Computed values

compound  symmetry  theory  mass density [g/cm³]  mean nearest-neighbour distance [angstrom]  unit-cell parameter a [angstrom]  lattice constant c [angstrom]  mean bond length between the Zr site and its 6 nearest neighbours [angstrom]
TaZr₂C₂N  P3̄m1, trigonal  PBEsol  9.414  2.266  3.223  7.870  2.294